Computed values

crystal & space group & system & functional & remark & result & experimental value \\
\hline
trigonal PbMn$_2$F$_6$ & No. 162 & alternating spin-up and spin-down (11$\bar{2}$0) planes & DFT-PBEsol & - & largest spin moment on one atom 4.531 μB; energy relative to the ferromagnetic start -4.67 meV per Mn atom & - \\
rocksalt cobaltous oxide & - & (110)-plane biaxial strain: -0.8% & hybrid DFT (HSE06) & not the ground state & largest spin moment on one atom 2.723 μB & unstrained CoO (Fm-3m): ordered moment = 3.8 μB (for Co, bulk) \\
cubic Mn$_2$CoSi & No. 216 & constrained to the Mn$_2$CoZn lattice & M06-SX & doubtful: the cells may be in different spin or electronic states, so their differences needn't come from the stated change & largest spin moment on one atom 4.042 μB & - \\
titanous chloride & - & two-dimensional (2D) nanosheet, +1% uniaxial strain along the shortest lattice vector & DFT-PBEsol & - & largest spin moment on one atom 0.000 μB & - \\
trigonal MgMoF$_6$ & No. 163 & (0001)-plane biaxial strain: +1.6% & hybrid DFT (HSE06) & - & largest spin moment on one atom 1.296 μB; energy relative to the unstrained cell 1.103 meV/atom; mean in-plane stress, positive in tension 0.813 GPa & - \\
cubic NaAc$_2$FeS$_6$ & No. 225 & - & HISS & - & largest spin moment on one atom 3.275 μB & - \\
orthorhombic MnGeSe$_3$ & No. 63 & - & hybrid DFT (HSE06) & - & largest spin moment on one atom 4.144 μB & - \\
tetragonal SrFeAlSe$_4$ & No. 125 & - & hybrid DFT (HSE06) & - & largest spin moment on one atom 3.880 μB & - \\
monoclinic ZrTiVS$_6$ & No. 8 & constrained to the ZrTiVSe$_6$ lattice & r²SCAN+D3(BJ) & - & largest spin moment on one atom 1.091 μB & - \\
Ba2FeF6 & I4/mmm & spins alternating (001) planes & DFT (r2SCAN) & - & largest spin moment on one atom 3.689 μB; energy relative to the ferromagnetic start -0.02 meV per Fe atom & Ba2FeF6 (I4/mmm): ordered moment = 3.46 μB (for Fe, 4.2 K) \\
Ba2CoZnO2S2 & P3m1 & - & LAK & - & largest spin moment on one atom 2.551 μB & - \\
RuAgF6 & R-3 & +2.4% uniaxial strain along [0001] & DFT-PBEsol & - & largest spin moment on one atom 1.978 μB; energy relative to the unstrained cell 0.370 meV/atom; uniaxial stress, positive in tension 0.405 GPa & - \\